Compound & Space group & Theory & Result \\
\hline
Ba2LaTaO6 & Fm-3m & r²SCAN & nearest neighbours (Ta–O) 1.99 Å; nearest neighbours (La–O) 2.36 Å; nearest neighbours (Ba–O) 3.08 Å \\
Mg2PdSi & P63/mmc & r²SCAN & nearest neighbours (Pd–Si) 2.47 Å; nearest neighbours (Mg–Mg) 2.82 Å \\
Chevrel-phase NdMo$_{6}$S$_{8}$ & - & r²SCAN & nearest neighbours (Mo–S) 2.40 Å; nearest neighbours (Nd–S) 2.79 Å \\
Rb$_{2}$TlScBr$_{6}$ & R-3 & r2SCAN+rVV10 & nearest neighbours (Sc–Br) 2.65 Å; nearest neighbours (Tl–Br) 3.20 Å; nearest neighbours (Rb–Br) 3.42 Å \\